Computed values

At the r²SCAN+rVV10 level, ZnGeAsP [I212121] shows a ρ of 4.83 g cm⁻³, an energy relative to competing phases of 7 meV atom⁻¹ and an E_coh of 3.33 eV/atom.

According to r2SCAN, Be13C5N2 [R3m] has a ρ of 2.51 g cm⁻³ and an E_coh of 5.32 eV/atom.

At the HSE06 level, SO2 [Aea2] shows a calculated Eg (direct) of 4.87 eV.

According to r²SCAN+rVV10, Ge3As6S [C2/m] has a heat of formation of -0.09 eV/atom.

According to r²SCAN+rVV10, the (1 1 2) face of Y-Rh-Au-Hg compound Y2Rh3AuHg2 [Pmmm] has a surface energy γ of 1.47 J/m2.

At the r²SCAN+rVV10 level, MgSiTeO5 [P212121] shows a V/N of 12.2 Å³/atom.

At the r²SCAN+DMFT at 600 K with a fixed double counting level, iron cobalt aluminum phosphide (Fe4Co8Al3P) [Pm-3m] (double counting: fixed, kelvin: 600) shows a magnetic-ion contribution to the states at the poorer edge of the DMFT gap (0 if there is no gap or a wide band sets it) of 0.00 %.

According to PBEsol, the (201) surface of Mo2CrB2 [P4/mbm] (no spin) has a work function Φ of 4.87 eV.

According to r2SCAN, the Ti-Ga-Sn compound TiGa2Sn2 [Immm] has a V/N of 21.8 Å³/atom.

According to r2SCAN, calcium palladium carbide (CaPd5C3) [P-3] has a V/N of 13.8 Å³/atom.

According to a learned potential, on a structure that the potential relaxed and DFT didn't, palladium niobium telluride (Pd2NbTe2) [P21/m] has a V_MLIP (MLIP-relaxed geometry, not DFT-relaxed) of 19.94 Å³/atom, an E_f (MLIP energy and geometry, not DFT-relaxed) of -0.371 eV/atom and an energy relative to competing phases from a machine-learning potential, on a geometry optimized with the potential but not with DFT of 132 meV atom⁻¹.

According to r2SCAN, magnesium hafnium oxide (MgHfO3) [R3c] has a magnetization M of 0.00 Bohr magnetons per atom.

At the r2SCAN level, zirconium niobium oxide (ZrNbO4) [I41md] shows a heat of formation of -3.17 eV/atom.

According to r2SCAN, the Zr-Ni-Al compound Zr2Ni6Al5 [Pm-3] has a compression modulus of 163 GPa.

At the r²SCAN+rVV10 level, AgSbTe3 [P63/mmc] shows a magnetization M of 0.00 Bohr magnetons per atom.

At the r²SCAN+rVV10 level, rhodium gold antimonide (RhAu3Sb2) [P21/m] shows a ρ of 13.08 g cm⁻³, an E_coh of 4.02 eV/atom and a total DOS at the Fermi energy of 0.282 per eV per atom.